Computed values

Crystal  Symmetry  Functional  Heat of formation [eV atom⁻¹]
Ca6Sn5Si7O30  P-1  r2SCANh  -2.82
indium(II) bromide (InBr₂)  I4₁/a  r2SCAN+rVV10  -0.89